First-principles data

luzonite-type Ga3InP4, antisite P on the Ga sublattice, in the growth regime where the defect forms most readily | r2SCAN with HSE06 band edges | defect formation energy of the +2 charge state for EF at the valence band edge 0.00 eV | defect formation energy of the +1 charge state for EF at the valence band edge 0.94 eV | defect formation energy of the 0 charge state for EF at the valence band edge 2.13 eV | defect formation energy of the -1 charge state for EF at the valence band edge 3.80 eV | defect formation energy of the -2 charge state for EF at the valence band edge 5.83 eV